According to HSE06-D3(BJ)//r2SCAN+rVV10, a full inhibitor layer of butanethiol (bound by BuSH + OH* → C4H9S* + H2O) on a-HfO2 (6.7 OH/nm²) (grafting density 3.3 molecules/nm², 1.19 nm² simulation cell) (remark: r2SCAN+rVV10 missed its lab check on layers' densities and losses; one patch of a glass that a learned potential made) has a mean reaction energy per molecule of -0.39 eV and a reaction energy of putting back the most weakly held molecule of -0.31 eV.
According to ωB97M-V//ωB97X-D3(BJ), the gas-phase dissociation C6H5I⁺ → Ph + I⁺ (parent molecule: iodobenzene) (remark: not checked against measurements) has a dissociation energy at 0 K of 4.51 eV.
At the CCSD(T)//ωB97X-D3(BJ) level, gas-phase abstraction from MoF5 by SiH3 to form MoF4 and SiH3F (remark: the same calculation in ωB97M-V missed its lab check on transition metals' reaction enthalpies) shows a reaction enthalpy at 298 K of -241.3 kJ/mol.
According to RPBE//r2SCAN+rVV10, the removal of one surface atom as AlI3(g) on initially bare Al(110), after adsorbing 13.3 I per nm² (0.90 nm² cell) (remark: not checked against measurements; a rebuilt layer, which a real surface needn't reach; an upper bound) has a removal energy (at the easiest site found, with any ligands taken from the surface) of -2.06 eV.